Computed values

K<sub>2</sub>Li<sub>2</sub>HfS<sub>4</sub> in C2/m, monoclinic by DFT (r2SCAN) (remark: doubtful) -> hole mass (harmonic mean over directions) 0.769 m_e